Calculated properties

| Formula | Space group | System | Functional | Remark | Result |
|---|---|---|---|---|---|
| Li18Th9As16Se2 | C2/m | middle impurity pair | r²SCAN | doubtful | E(pair) − E(isolated defects) 0.093 eV |
| BaPtCu | P-6m2 | nickel replacing platinum, 1 out of 8 | PET-OMat-S (machine-learned potential) | - | substitution energy 1.56 eV |
| Mg4SeTe3 | Amm2 | - | r²SCAN | - | harmonic average of the effective mass of holes over crystal directions 0.504 mₑ; arithmetic mean of the Voigt and Reuss shear moduli 14.73 GPa; Young's modulus (Voigt–Reuss–Hill average) 39.39 GPa; Poisson's ratio (Hill) 0.337; longitudinal sound velocity v_l (polycrystalline) 4.046 km/s; S-wave velocity of the polycrystalline material 2.006 km/s |
| MnAl2Si | P63/mmc | Sn substituting for Al, 1 in 16 | r²SCAN | - | D(E) averaged from about 0.4 eV below to about 0.4 eV above E_F 0.410 states/eV per atom |
| Mo3W3Si2 | R32 | - | RPA@r2SCAN | - | formation energy per atom -0.15 eV per atom |
| Cr2Rh3 | I4/mmm | - | r²SCAN | doubtful: a missing or small moment may come from starting with too little spin, or none | formation energy per atom 0.04 eV per atom |
| HgZn4Te5 (100) surface | I-4m2 | t_film = 6.5 Å | HSE06 | - | surface energy γ 0.26 J m⁻² |
| RuNi3Si8 | Fmmm | indium replacing silicon, 1 out of 16 | r2SCAN+SOC | doubtful: it includes the strain energy of another functional's geometry | substitution energy 1.25 eV |
| In3Ga2Al3P8 | Pm | neutral P-on-Ga antisite (site 1 of 2), 32-atom cell, from the pure elements | HSE06 | doubtful: it includes the strain energy of another functional's geometry | ΔE_f 3.01 eV |
| Sc2TeSe (11-20) surface | P63/mmc | t_film = 9.7 Å | LDA | - | work function 3.54 eV |
| Mg3Y3IrZn2 (10-10) surface | P-62m | t_film = 18.5 Å | r2SCAN+SOC | doubtful: it includes the strain energy of another functional's geometry | surface energy γ 1.14 J m⁻² |
| Th2S3-type Ti2O3 | - | lead replacing titanium (site 2 of 2), 1 out of 16 | optB88-vdW | doubtful: it includes the strain energy of another functional's geometry | substitution energy 7.90 eV |
| Ru5Pt3Al8 | Pm-3m | - | v2-sregTM | doubtful | reflectance (589 nm) 46.92 %; index of refraction at 589 nm 2.806; 589 nm extinction coefficient 2.581 |
| TaW4Mo5 | P4/mmm | - | PBEsol | - | elastic modulus C44 120.9 GPa; Poisson's ratio (Hill) 0.297; longitudinal sound velocity v_l (polycrystalline) 5.654 km/s; S-wave velocity of the polycrystalline material 3.040 km/s; θ_D from the mean sound velocity 403.8 K |
| Cu2Si (10-10) surface | P-62m | t_film = 15.9 Å | HSE06 | - | calculated E_g 0.00 eV |
| CoCuSnBi (11-20) surface | P3m1 | t_film = 4.1 Å | LDA | doubtful | D(E) averaged from about 0.2 eV below to about 0.2 eV above E_F 0.574 states/eV per atom |